DFT results

PBEsol gives the (0001) surface of MgSnP (R-3m) (9.1 Å film) an electron affinity of 3.10 eV. HSE06 gives a (110) slab of PdCrO4 (I41md) (6.7 Å slab) an electron affinity of 6.21 eV. HSE12s gives a (001) slab of ScCuSe2 (C2/m) (11.7 Å slab) an electron affinity of 3.55 eV. PBEsol predicts that a (11-20) slab of MgTlO6I (P312) (5.2 Å slab) has an electron affinity of 6.04 eV.